Gd3Co2Zn in P4/mmm was studied in hybrid DFT (HSE06), where its atomic volume equals 22.2 A^3/atom.
Within DFT-PBEsol, YRh2P2 in P4/nmm (-2% uniaxial strain along [001]) is found to have an atomic volume of 15.6 A^3/atom.